DFT results

We ran r2SCAN+rVV10 on the reaction Co(CO)3(NO) → Co(CO)3* + NO* at a full inhibitor layer of butanethiol (bound by BuSH → C4H9S* + ½ H2; 5.6 per nm²) on bare TiN(100) (1.78 nm² cell) (remark: not checked against measurements; other bonds change too; the inhibitors move aside, over an unknown barrier; the reference layer relaxed to a lower form; the top is only an upper limit; the top may be a constrained point on the way into the layer) and found that its apparent activation energy relative to the separated reactants is 2.04 eV and its change in transition-state energy on inhibition, inhibited minus uninhibited, most favourable site on each surface is 3.36 eV.
We ran transition-state theory on r2SCAN+rVV10 on the reaction O-H* + HfCl4 → O-HfCl3* + HCl at a full inhibitor layer of (dimethylamino)trimethylsilane (bound by SiMe3(NMe2) + H* → SiC3H9* + C2H7N; 2.5 per nm²), less one molecule per cell, on SiO$_{2}$(101) (α-cristobalite, 4.9 single SiOH/nm²) (1.63 nm² supercell, gas pressure 10 Pa) (remark: not checked against measurements; from a constrained structure, not a true saddle; with estimated vibrations) and found that its log10 of the net rate per site in s⁻¹ at 150 °C, for this reaction in the absence of competing ones is 4.1, its log10 of the net rate per site in s⁻¹ at 250 °C, for this reaction in the absence of competing ones is 3.8 and its log10 of the net rate per site in s⁻¹ at 350 °C, for this reaction in the absence of competing ones is 3.3.
We ran ωB97M-V//r2SCAN+rVV10 on HfCl4 adsorbed on a full inhibitor layer of (dimethylamino)trimethylsilane (bound by SiMe3(NMe2) + H* → SiC3H9* + C2H7N; 3.1 per nm²), less one molecule per cell, on hydroxylated monoclinic HfO2(-111), with 2.3 terminal OH and 2.3 bridging OH per nm² (1.31 nm² cell) (remark: not checked against measurements; the reference layer relaxed to a lower form) and found that its adsorption energy of the intact molecule, negative when bound is -2.75 eV.
When the reaction Si(nPr)(OMe)3 → C6H15O3Si* + H* (by C-H scission, on the surface's metal atoms; Si(nPr)(OMe)3 = trimethoxy(propyl)silane) on bare cubic-phase TaN(100) with a distortion (1.54 nm² of surface per supercell) is calculated with optB88-vdW//r2SCAN+rVV10 (remark: r2SCAN+rVV10 missed its lab check on barriers; a structure isn't fully relaxed; its electronic state is in doubt; the ideal slab's distortion is peculiar to this cell), the E$_{a}$ from the adsorbed state is 1.34 eV and the apparent activation energy relative to the separated reactants is -1.69 eV.
We ran HSE06-D3(BJ)//r2SCAN+rVV10 on the reaction MoCl5 → MoCl4* + Cl* at a full inhibitor layer of phenylphosphonic acid (bound by PhPO3H2 + OH* → PC6H6O3* + H2O; 3.6 per nm²), less one molecule per cell, on amorphous Al$_{2}$O$_{3}$ film surface with an areal OH density of 7.2/nm² (1.11 nm² of surface per supercell) (remark: not checked against measurements; one patch of a glass that a learned potential made; the reference layer relaxed to a lower form; the slab has a lower form) and found that its ΔE$_{r}$ for forming the adsorbed products from the non-interacting reactants is 0.52 eV.
We ran optB88-vdW//r2SCAN+rVV10 on the reaction C8H17S* + H2O → OctSH + OH* at a full inhibitor layer of 1-octanethiol (bound by OctSH → C8H17S* + ½ H2; 6.1 per nm²) on bare W(110) (1.48 nm² cell) (remark: r2SCAN+rVV10 missed its lab check on layers' densities and losses; a higher saddle may lie on the way) and found that its apparent activation energy relative to the separated reactants is 1.15 eV.
When the reaction AlHMe2 → AlCH4* + CH2* + H* (in which further bonds part too; AlHMe2 = hydridodimethylaluminium) on Ru(0001) (clean surface) (1.01 nm² of surface per supercell) is calculated with optB88-vdW//r2SCAN+rVV10 (remark: not checked against measurements), the ΔE$_{r}$ for forming the adsorbed products from the non-interacting reactants is -3.23 eV.
We ran transition-state theory on rev-vdW-DF2//r2SCAN+rVV10 on the reaction Ru(CO)3(chd·H)* + H2 → Ru(CO)2(chd·H)(H2)* + CO on amorphous TiO2 with 4.1 OH per nm², carrying the product of O-H* + Ru(chd)(CO)3 → O-Ru(CO)3(chd·H)* (1.46 nm² supercell, gas pressure 10 Pa) (remark: not checked against measurements; a lower path may exist; one patch of a glass that a learned potential made; the ligand could probably leave far faster unaided; with estimated vibrations) and found that its base-10 logarithm of the unimolecular rate constant from the adsorbed state in s⁻¹ at 250 °C is -2.3.
When the reaction O-H* + RuCpEt(CO)2 → O-Ru(C5H5)(CO)2* + C2H6 (RuCpEt(CO)2 = dicarbonyl(cyclopentadienyl)(ethyl)ruthenium) on wz-CoO(0001) with 5.7 bridging OH nm⁻², as a model of the native oxide on cobalt (1.40 nm² of surface per supercell) is calculated with r2SCAN+rVV10 (remark: not checked against measurements), the ΔE$_{r}$ for forming the adsorbed products from the non-interacting reactants is -0.46 eV, the E(separated products) − E(separated reactants) is -0.01 eV and the ΔE$_{des}$ (gaseous product) is 0.45 eV.
When the reaction Ru(dmbd)(CO)3 → C9H9O3Ru* + H* (by C-H scission; Ru(dmbd)(CO)3 = tricarbonyl(2,3-dimethylbutadiene)ruthenium) on NiSi(010) (bare, space group Pnma, shortest axis b) (1.13 nm² supercell, gas pressure 10 Pa) is calculated with transition-state theory on rev-vdW-DF2//r2SCAN+rVV10 (remark: this method missed its lab check on sticking probabilities; a lower path may exist; a lower, reacted state exists; assumes that the H is carried off; includes a rearrangement of the surface; the slab has a lower form), the log10 of the net rate per site in s⁻¹ at 150 °C, for this reaction in the absence of competing ones is 0.7, the log10 of the net rate per site in s⁻¹ at 250 °C, for this reaction in the absence of competing ones is 2.4, the log10 of the net rate per site in s⁻¹ at 350 °C, for this reaction in the absence of competing ones is 1.6 and the log10 of the net rate per site in s⁻¹ at 450 °C, for this reaction in the absence of competing ones is 0.9.
We ran transition-state theory on rev-vdW-DF2//r2SCAN+rVV10 on tetrakis(dimethylamido)hafnium adsorbed on a full inhibitor layer of bis(dimethylamino)dimethylsilane (bound by SiMe2(NMe2)2 + H* → SiC4H12N* + C2H7N; 1.9 per nm²) on native-oxide model for ruthenium consisting of a disordered RuO$_{2}$ layer on Ru(0001) with 3.8 OH per square nanometre (1.57 nm² supercell, gas pressure 10 Pa) (remark: not checked against measurements; a surface atom is drawn up, over an unknown barrier; its electronic state is in doubt; one patch of a glass that a learned potential made; with estimated vibrations) and found that its log10 of the equilibrium site occupancy (fraction of sites) by the intact molecule at 250 °C, neglecting reactions is -12.5.
We ran RPBE//r2SCAN+rVV10 on the reaction C2F3O2* + H2O → CF3COOH + OH* at a full inhibitor layer of CF3COOH (bound by CF3COOH → C2O2F3* + ½ H2; 6.1 per nm²) on bare Cu(111) (1.48 nm² cell) (remark: r2SCAN+rVV10 missed its lab check on layers' densities and losses) and found that its apparent activation energy relative to the separated reactants is 0.83 eV, its ΔE$_{r}$ for forming the adsorbed products from the non-interacting reactants is 0.63 eV, its E(separated products) − E(separated reactants) is -0.53 eV and its ΔE$_{des}$ (gaseous product) is -1.15 eV.
We ran ωB97M-V//r2SCAN+rVV10 on the reaction RuH(PhEt)* + H2 → RuH(H2)* + PhEt on Si(100)-(2×1), with one H on each dimer atom, carrying the product of Ru(PhEt)(Et-chd) → Ru(PhEt)* + Et-chd (1.18 nm² cell) (remark: not checked against measurements; a lower path may exist; the precursor's own reaction is doubtful; the products lie above the transition state) and found that its E$_{a}$ from the adsorbed state is 1.60 eV and its apparent activation energy relative to the separated reactants is 1.47 eV.
We ran transition-state theory on r2SCAN+rVV10 on the reaction Ru(chd)(CO)2* + H2 → Ru(chd)(CO)(H2)* + CO on β-Si3N4(0001) with 6.0 OH and 6.0 NH per nm², carrying the product of Ru(chd)(CO)3 → Ru(chd)(CO)2* + CO (1.50 nm² supercell, gas pressure 10 Pa) (remark: not checked against measurements; the reference surface relaxed to a lower form; the slab has a lower form; with estimated vibrations) and found that its log10 of the net rate per site in s⁻¹ at 150 °C, for this reaction in the absence of competing ones is -16.4, its log10 of the net rate per site in s⁻¹ at 250 °C, for this reaction in the absence of competing ones is -12.7, its log10 of the net rate per site in s⁻¹ at 350 °C, for this reaction in the absence of competing ones is -10.2 and its log10 of the net rate per site in s⁻¹ at 450 °C, for this reaction in the absence of competing ones is -8.3.
When the reaction WF5* + H2 → WHF4* + HF on Cu$_{2}$O(100) with 5.6 μ-OH/nm² (a copper native-oxide model) bearing the O-WF$_{5}$* product of O-H* + WF$_{6}$ → O-WF$_{5}$* + HF (1.43 nm² of surface per supercell) is calculated with r2SCAN+rVV10, the d(W–H) of the new bond in the product is 1.70 angstrom.
We ran transition-state theory on ωB97M-V//r2SCAN+rVV10 on tetrakis(ethylmethylamido)hafnium adsorbed on OH/4H-SiC(0001) (one OH on every first-layer Si) (1.80 nm² of surface per supercell) (remark: not checked against measurements; on the hexagonally stacked one of this polytype's two terraces) and found that its activation energy of non-dissociative desorption at 250 °C (Arrhenius) is 0.79 eV, its base-10 logarithm of the rate constant for desorption of the intact molecule in s⁻¹ at 150 °C is 10.3 and its base-10 logarithm of the rate constant for desorption of the intact molecule in s⁻¹ at 250 °C is 12.1.